DFT results

When a Cl atom (bonded to Al, and to Zn of the surface) of intact adsorbed AlMe2Cl on bare amorphous InGaZnO4 (coverage 0.86 per nm²) is calculated with r2SCAN on r2SCAN+rVV10 geometries (remark: one small patch, and a learned potential made the glass; at best metastable, as a reacted form is lower), the ground-state q_Bader(Cl) is -0.73 e, the q_Bader(Cl) with the core hole (hole charge included) is -0.01 e and the core-hole-induced increase in the adsorbate's Bader electron count (overestimates CT) is 0.21.

We ran r2SCAN meta-GGA on a Sb-on-Y substitution (Sb_Y) in monoclinic YAl3N4 (Cm) (an ordered alloy) and found that its Bader charge on Sb for defect charge state q = +2 is 2.35 e, its Bader charge on Sb for defect charge state q = +1 is 1.85 e and its Bader charge on Sb for defect charge state q = 0 is 1.47 e.

We ran harmonic transition-state theory on r2SCAN+rVV10//rev-vdW-DF2 on the surface reaction between IrF6* and AlH3* giving IrF5* and AlH3F* on iridium (111) (remark: the same calculation in rev-vdW-DF2 missed its lab check on barriers; a bond is so stretched that an adsorbate may be little more than its pieces; the barrier may be far too high, as the path may not begin at the reactant's lowest pose) and found that its log10(kf/s⁻¹) at 200 °C, per site at unit coverages is 8.7, its log10(kf/s⁻¹) at 300 °C, per site at unit coverages is 9.3, its log10(kf/s⁻¹) at 400 °C, per site at unit coverages is 9.8 and its log10 of the reverse rate constant in s⁻¹ at 300 °C, per site at unit coverages is -20.5.

We ran rev-vdW-DF2//r2SCAN+rVV10 on tetrakis(ethylmethylamido)hafnium adsorbed on bare Ru(0001) slab (1.01 nm² cell) (remark: this method missed its lab check on desorption; crowded by its periodic images) and found that its adsorption energy of the intact molecule, negative when bound is -3.09 eV.

We ran r2SCAN meta-GGA on an In atom (bonded to 5 O; 3.85 Å from the defect) at interstitial H (charge -1; as H on metal; nearest metals In at 1.8 Å, In at 2.1 Å, Zn at 2.6 Å, Ga at 3.1 Å and In at 3.2 Å) in amorphous 3:1:2 indium-gallium-zinc oxide (remark: such values missed their lab check, which had only other elements; a learned potential made the glass; usually not the lowest form at this charge) and found that its nuclear quadrupole interaction constant C_Q(¹¹⁵In) is -338 MHz and its quadrupolar asymmetry parameter ηQ is 0.70.

We ran r2SCAN meta-GGA on a Zn atom (bonded to 5 O at 1.89 to 2.37 Å) in amorphous 2:2:1 indium-gallium-zinc oxide (defect-free, quenched sample 7) (remark: such values missed their lab check; a learned potential made the glass; the sign means little, as η is near 1) and found that its nuclear quadrupole coupling constant C_Q of ⁶⁷Zn is -25.7 MHz and its quadrupolar asymmetry parameter ηQ is 0.99.

When the aqueous cleavage of the B-O bond of B(OH)2-OB(OH)2 (a cluster model of B2O3) by water (3 further explicit waters, in pure water, associative path) is calculated with DLPNO-CCSD(T)/CBS//B3LYP-D4 plus ωB97M-V/SMD solvation (remark: this method missed its lab check), the G_rel of the reactant complex (RC) at 25 °C, with the infinitely separated reactants set to zero is 8.2 kJ/mol, the activation free energy from the separated reactants to the first transition state (B–O bond formation) at 25 °C is 41.8 kJ/mol, the relative Gibbs energy of intermediate 1 (adduct, 25 °C, separated reactants = 0) is 35.7 kJ/mol, the free energy of intermediate 2 (an adduct) with respect to the isolated reactants at 25 °C is 54.6 kJ/mol, the G(INT3, adduct) − G(separated reactants) at 25 °C is 52.2 kJ/mol and the Gibbs free energy change at 25 °C on going from the separated reactants to transition state 4 (breaking of the B-O bond) is 53.1 kJ/mol.

We ran r2SCAN+rVV10 on one CO2 molecule in porous organosilicate glass (SiCOH) with two methyl groups to three Si (modelled as Si27C18O45H54) (at one cell's bottleneck, centred 2.39 Å from the nearest atom of the undisturbed glass, closest contact O to H 2.54 Å) (remark: not checked against measurements; the glass is a bond-switching model; the gas only turns or shifts at the saddle; a lower path may be missing; the top is approximate, as no saddle converged) and found that its activation energy for permeation, from the gas phase to the top of the easiest path through the glass is -0.18 eV, its overall diffusion barrier along the optimal minimum-energy path (MEP) through the glass, referenced to the lowest-energy site is 0.21 eV and its ZPE correction to the permeation barrier is 0.01 eV.

When orthorhombic LaMg2Pd (Cmcm) (r2SCAN structure, axes a < c < b) is calculated with LAK, the ρ₀λ product along a (constant mean free path approximation) is 14.4 ×10⁻¹⁶ Ω m², the ρ₀λ product along b (constant mean free path approximation) is 47.5 ×10⁻¹⁶ Ω m², the (ρ₀λ)_c, constant mean free path is 23.7 ×10⁻¹⁶ Ω m² and the ρ·λ (constant-MFP model, with ρ taken as 3/Tr σ) is 22.6 ×10⁻¹⁶ Ω m².

When N on O's site in a stack of amorphous Al2O3 between Ru(0001) electrodes (8.4 Å from the electrode's outer plane at interface 1, in the amorphous Al2O3, at a site bonded to 3 Al, 10.5×10¹³ per cm²) is calculated with LAK (remark: one site in one model), the charge state at the electrode Fermi level is -1 e, the Bader electrons gained by the electrode from the defect is -0.47 and the net atomic charge of N from Bader analysis is -2.47 e.

When the reaction O-H* + InMe3 → O-InMe2* + CH4 (InMe3 = trimethylindium) on a-SiO2 slab with 4.1 surface OH per nm² (1.45 nm² cell, gas at 10 Pa) is calculated with transition-state theory on rev-vdW-DF2//r2SCAN+rVV10 (remark: this method missed its lab check on sticking probabilities; one patch of a glass that a learned potential made; the slab has a lower form), the Arrhenius Ea of the reaction from the adsorbed state at 250 °C is 0.01 eV, the base-10 logarithm of the unimolecular rate constant from the adsorbed state in s⁻¹ at 250 °C is 12.6, the log10 kr (reverse reaction, kr in s⁻¹) at 250 °C is -2.3 and the log10 of the probability of reaction per gas-surface collision at 250 °C is -0.6.

We ran PBEsol ΔSCF on r2SCAN+rVV10 geometries on a surface W atom (bonded to H and 10 W; level with the adsorbate-free surface's top heavy atom; one of 4 alike) beside the adsorbed product of the step H2 → H* + H* (H2 dissociates at a bond to H) on W(110) (clean surface) (coverage 0.88 per nm²) (remark: its lab check passed, but had no case like this; the product may have lower forms) and found that its W 4f7/2 BE (vs. EF, one-point calibration to experiment) is 31.23 eV and its W 4f7/2 core-level shift with respect to the substrate line is -0.16 eV.